1. KInS2 (space group R-3m): DFT-PBEsol orientationally averaged effective hole mass (harmonic average) 0.666 mₑ